DFT results

Within DFT-r2SCAN, Ir3Pt9Al4 [#38] is found to have a formation energy from the elements of -0.64 eV atom⁻¹.
Within DFT (LDA), CsAu2As [Cmcm] is found to have a theoretical E_g of 0.72 eV.
Within DFT-r2SCAN, Sr5CaMg4 [P4/mmm] is found to have an average volume per atom of 39.4 Å³ per atom.
thortveitite-type scandium pyrogermanate (at 3 gigapascals) was studied in DFT-HSE06, where its distance from scandium to the furthest atom in its first coordination sphere equals 2.170 Å and its ΔV/V equals -1.865 %.
Within DFT-r2SCAN, Cu4SnGeTe6 [#8] is found to have an average volume per atom of 27.8 Å³ per atom.
ScMnF5 [#15] was studied in DFT-HSE06, where its average volume per atom equals 14.4 Å³ per atom.
DyPdCu3Au [#160] was studied in MACE-MPA-0 (machine-learned potential), where its lowest optical phonon frequency at Γ (imaginary shown as negative) equals 59.20 cm⁻¹.
Within EAM (force field), Au6Al [#148] (remark: doubtful: it relaxed to a cell whose proportions differ from the given one's by over 8%) is found to have a lowest optical phonon frequency at Γ (imaginary shown as negative) of 25.75 cm⁻¹.
Ag4CuNiSn2 [#6] (-1% uniaxial deformation along [100]) was studied in DFT-PBEsol, where its DOS within ~0.2 eV of E_F equals 0.367 states/eV per atom.
Within DFT-r2SCAN, LaIrSi [#198] (at 0.5 gigapascals) is found to have a DOS within ~0.4 eV of E_F of 0.355 states/eV per atom.
Within DFT-PBEsol, Sc2FeGa4Ge2 [#139] is found to have a formation energy from the elements of -0.52 eV atom⁻¹.
Sc5Sb4Se [I4/m] was studied in DFT-HSE06, where its formation energy from the elements equals -1.27 eV atom⁻¹.
Within DFT-HSE06, SrSnZr2O6 [#146] is found to have a theoretical E_g of 4.07 eV.
LiPt4Ni2Pd2 [Imm2] was studied in PBEsol+DMFT, where its long-time d-shell moment in the paramagnet (maximum over sites) equals 0.443 Bohr magnetons, its highest instantaneous on-site magnetic moment of the d electrons equals 1.062 Bohr magnetons and its quasiparticle mass enhancement 1/Z equals 1.562.
Within DFT (LDA), WVSTe3 [#156] (AFM stacking of FM (0001) layers) is found to have a magnetic moment per atom of 0.01 μB/atom.
In2BiSe [#123] was studied in DFT-r2SCAN, where its a-axis length equals 4.308 Å, its c lattice constant equals 6.029 Å, its ρ equals 7.681 g/cm^3 and its average nearest-neighbor distance equals 3.015 Å.
Hf5Ga3 [#193] (in the unit cell of Y5Ga3) was studied in DFT-r2SCAN, where its average nearest-neighbor distance equals 2.991 Å and its average distance from the Hf site to its first coordination shell equals 3.103 Å.
MnP-type IrSi [Pnma] (+4.5% uniaxial strain along [010], other dimensions held) was studied in DFT-r2SCAN, where its DOS within ~0.2 eV of E_F equals 0.493 states/eV per atom, its strain energy E_s equals 18.36 meV/atom and its uniaxial stress (tension positive) equals 8.537 GPa.
Within PET-OMAD-S (machine-learned potential), CaInCl3 [#160] is found to have an average volume per atom of 30.7 Å³ per atom.
Within DFT-r2SCAN, Sc2AlCo3 [R-3m] is found to have a bulk modulus K of 148 GPa.
Co4PtNi4 [I4/mmm] was studied in DFT-PBEsol, where its formation energy from the elements equals -0.04 eV atom⁻¹.
Sc2SeTe2 [#160] was studied in BEEF-vdW, where its harmonic mean of the directional hole effective masses equals 0.286 m_0.
CaTl2MoWO8 [#160] was studied in PET-OMAD-S (machine-learned potential), where its average volume per atom equals 16.8 Å³ per atom.
C4H6N2Te2Si [#59] (at 1 gigapascals) was studied in HSE06+D3, where its a-axis length equals 7.817 Å, its b lattice parameter equals 11.20 Å, its c lattice constant equals 5.268 Å, its ρ equals 2.631 g/cm^3, its average nearest-neighbor distance equals 1.270 Å and its mean bond length between the Si site and its 4 nearest neighbours equals 1.790 Å.